{"formula": "(0001)-oriented LaF3 surface", "case": "ligand transfer F* + BF2Cl → Cl* + BF3, which hands Cl to a top La atom (originally bonded to 9 F), 1.33 nm² cell", "xc": "HSE06-D3(BJ)//r2SCAN+rVV10", "remark": "r2SCAN+rVV10 missed its lab check on barriers; a higher saddle may lie on the way; a lower path may exist; a more strongly bound state lies off this path", "largest cumulative energy rise from any state to a later one on the reaction and desorption pathway [eV]": 0.45}
{"formula": "(100)-oriented TiC with a clean surface", "case": "etch step CCl4(g) → CCl3 (on 2 Ti) + Cl (on 1 Ti), where the CCl3 is held only through its Cl, with no bond from its C to the surface (CCl4 breaking its C-Cl bond), 1.21 nm² cell", "xc": "r2SCAN+rVV10", "remark": "not checked against measurements", "activation barrier relative to the adsorbed state [eV]": 0.39, "transition-state energy relative to the separated reactants [eV]": -0.33, "reverse barrier [eV]": 0.27, "effective barrier, defined as the largest rise from any state to a later state [eV]": 0.39}
{"formula": "manganese interstitial embedded in the layer of an unsupported 2H-MoSe2 monolayer", "xc": "dielectric-dependent range-separated hybrid r2SCAN", "favored charge state with the Fermi energy at the gap centre [e]": 0.00, "q_max (stable charge states) [e]": 1, "stable charge state, min. [e]": -1}
{"formula": "layer of atomic F on the ferromagnetic Co(0001) surface", "case": "10.5 F atoms/nm²", "xc": "RPBE on rescaled rev-vdW-DF2 geometries", "remark": "the same calculation in rev-vdW-DF2 missed its lab check on pure metals; metastable, as a structure with another adatom moved lies lower", "average adsorption energy per F atom relative to HF(g) − ½ H2(g), negative if exothermic [eV]": -0.14}
{"formula": "Si2N2O", "sg": "Cmc21", "case": "Co on Si's site, charge -1, spin 2, about C1 symmetry, nucleus: O with 1 Si at 1.59 Å and 1 Co at 1.79 Å, 1.79 Å from the atom with the most spin", "xc": "HSE", "net p-electron spin within the atom's projector augmented-wave sphere [electrons]": 0.150}
{"formula": "α-cristobalite SiO2(101) with 4.9 single silanols per nm²", "case": "band of the Hf-O stretch of O bonded to Hf and In (mixed with the motion of the slab's own bonds; one mode per cell) at the reacting site after the step Hf-O-H* + InMe3 → Hf-O-InMe2* + CH4 (earlier: HfCl4 binds at O-H and loses Cl as HCl, then H2O replaces the grafted group's Cl with OH, releasing HCl (three times)), 1.6 nm² cell", "xc": "GGA-PBEsol", "remark": "the product may have lower forms", "average interatomic distance in the bonds that stretch [Å]": 1.961}
{"formula": "bond cleavage in Si2H6* to yield SiH3SiH2* and H* on Rh(211) with an acetylacetonate adlayer of 1.7 ligands nm⁻²", "case": "1.78 nm² cell, acac: acetylacetonate", "xc": "harmonic transition-state theory on r2SCAN+rVV10//rev-vdW-DF2", "remark": "the same calculation in rev-vdW-DF2 missed its lab check on clean surfaces' barriers; only an estimate, as no saddle converged; the slab's lower magnetic state isn't used", "log10 of the reverse reaction rate per site in s⁻¹ at unit coverages and 300 °C": -23.8, "base-10 logarithm of the reaction probability per incident gas molecule at 300 °C, if not blocked by the layer": -16.2}
{"formula": "electron-induced loss of a singly charged bromine cation from gas-phase CoBr(CO)3 leaving neutral Co(CO)3 and 2 free electrons", "xc": "CCSD(T)//ωB97X-D3(BJ)", "remark": "not checked against measurements; some of this molecule's thresholds have a large triples correction; a ground state's spin is unsure; spin-contaminated", "0 K thermochemical limit for the reaction [eV]": 14.64}
{"formula": "wet-etch step in which aqueous OH⁻ cleaves the SiC or SiCO model cluster SiF3-CH2Si(OH)3 at the Si-C bond", "case": "3 further explicit waters, etchant at 1 mol/L, associative path", "xc": "B3LYP-D4/C-PCM", "remark": "this method missed its lab check", "Gibbs free energy rise ΔG (25 °C, between the two barrier-defining points of ωB97M-V) [kJ mol⁻¹]": 162.7}
{"formula": "Si(111)-2×2 adatom surface, otherwise clean", "case": "reaction F* + H* → HF(g) (recombinative desorption) at an adatom and the nearest rest atom (Si-F and Si-H), 1.54 nm² cell", "xc": "r2SCAN+rVV10", "remark": "this method missed its lab check on barriers", "activation barrier [eV]": 2.84, "reverse activation barrier measured from the adsorbed final state [eV]": 0.27, "max(Ej − Ei) over all states i and later states j of the reaction path, including the desorbed state [eV]": 2.97}
{"formula": "reaction CoCl2* → CoCl* + Cl* on Si-terminated CoSi2(111) precovered with 9.0 Cl per nm²", "case": "1.12 nm² cell", "xc": "RPBE//rev-vdW-DF2", "remark": "the saddle has no imaginary mode on a rigid slab; the surface itself rearranges; the layer rearranges into a higher form than its reference, and a lower one may exist; may include a further rebuilding of the surface; any barrier to entering the layer is left out; the saddle is mainly another motion than the bond's breaking", "ETS − E(gas-phase reactant) [eV]": 1.82}
{"formula": "GaN(0001) with 0.75 ML Cl (three per four top-layer Ga atoms)", "case": "one impact of a neutral 15 eV Ar atom, incident along the normal, aimed at a point 0.1 Å from the highest atom, which is Cl, on a line that passes 0.13 Å from Cl 2.1 Å above the top and 0.40 Å from Ga at the top, slab at 0 K", "xc": "PBEsol molecular dynamics", "remark": "not checked against measurements; one trajectory, not a mean", "number of slab bonds broken and not re-formed between the remaining atoms after relaxation": 4, "bond formation count in the slab between the remaining atoms, after relaxing": 4}
{"formula": "MgO(100) with each replaced O exchanged for 2 Cl, 5.7 per nm², starting from the bare surface", "case": "recoil ejection of MgCl from the surface, kick along the outward normal to the group MgCl as a whole with ligands that it shared with its neighbours, which has 5 Mg-Cl and 1 Cl-Mg bonds to the surface and whose Mg lies 1.42 Å below the highest atom, 1.41 nm² cell at 0 K, one trajectory after a recoil of 7.92 eV, the departing fragment being the kicked atoms with any ligands that hung on them, less any that have broken away", "xc": "r2SCAN molecular dynamics", "decelerating force on the departing fragment at 88.63 fs [eV/Å]": 2.34, "decelerating force on the departing fragment at 113.99 fs [eV/Å]": 1.33, "decelerating force on the departing fragment at 140.81 fs [eV/Å]": 0.01, "decelerating force on the departing fragment at 170.06 fs [eV/Å]": 0.99, "decelerating force on the departing fragment at 208.69 fs [eV/Å]": 0.93, "decelerating force on the departing fragment at 258.55 fs [eV/Å]": -0.50}
{"formula": "amorphous-phase Ta3N5", "case": "reaction Ta-N + NH3 → Ta-NH2 + H-N of one molecule with one Ta-N bond, at one 1.97 Å bond picked for a low transition state, with the attacked Ta bonded to 5 N, and the leaving N to 3 Ta at angles of 100° and 135° to the bond, with the molecule beside it, before it reacts", "xc": "r2SCAN+rVV10", "remark": "a learned potential made the glass; other bonds change too", "net atomic charge on the attacked Ta (Bader) [e]": 2.56, "leaving N Bader charge [e]": -1.52, "atoms-in-molecules (AIM) net charge of the molecule's nitrogen [e]": -1.30, "partial charge (Bader) on the transferred H [e]": 0.45}
{"formula": "displacement of 2 H2O from [Zn(H2O)6]²⁺(aq) by C7H3NO4²⁻(aq) to form [Zn(C7H3NO4)(H2O)4](aq)", "case": "ligand, in any protonation state: dipicolinate", "xc": "ωB97M-V/C-PCM//B3LYP-D4 with no outer waters", "remark": "the same calculation in ωB97M-V/SMD missed its lab check", "base-10 logarithm of the binding constant K at 25 °C": 22.0}
{"formula": "clean (1-102) facet of α-phase Al2O3", "case": "ordered monolayer of the sulfonic acid C8H18O3S (R-SO3H → RSO3* + H*, R = octyl, H* on a surface anion), 2.74 molecules per nm², 2 per cell", "xc": "rev-vdW-DF2", "remark": "not checked against measurements", "ΔE_rxn per molecule (vs uncoated surface + gas, negative if favourable) [eV]": -3.89, "reaction energy per unit area relative to the uncoated surface and gas-phase molecules (negative = favorable) [eV/nm²]": -10.6}